Calculated properties

Formula	Space group	Theory	Result
U4CoGa12	Im-3m	DFT-r2SCAN	Ga 4s PDOS per atom integrated over occupied states 1.0; centroid of the occupied Ga 4s PDOS (EF = 0) -6.18 eV; Ga 4p PDOS per atom integrated over occupied states 1.8; centroid of the occupied Ga 4p PDOS (EF = 0) -3.07 eV
TiSnSe3	Pnma	r2SCAN+rVV10	average Bader volume of Ti 9.8 Å3; average Bader volume of Sn 24.7 Å3; average Bader volume of Se 29.5 Å3
TaNb3V	C2/m	DFT-r2SCAN	V-site μ_spin magnitude (incl. SOC) 1.60 Bohr magnetons
HfIrZn2	Pmmn	DFT-r2SCAN	V/N 15.5 Å³ per atom
CsAgCl4	C2/c	r2SCAN+rVV10	average Bader volume of Cs 36.0 Å3; average Bader volume of Ag 16.5 Å3; average Bader volume of Cl 30.7 Å3
SrMg2Pt3	P6/mmm	DFT-r2SCAN	visible light transmittance of a 10 nm film 36 %; spectral width of the hyperbolic regime 0.00 eV; absorptive part ε2 of the interband dielectric function averaged from 800 to 2500 nm 24
LaYRh2	Amm2	DFT-r2SCAN	absorption cross section per unit volume of a small sphere in water from 400 to 700 nm 13 μm²/μm³; absorption cross section per unit volume of a small sphere in water from 700 to 1350 nm 3.7 μm²/μm³
Na2LiTaSe4	P-42m	DFT-HSE06	calculated bandgap energy 3.49 eV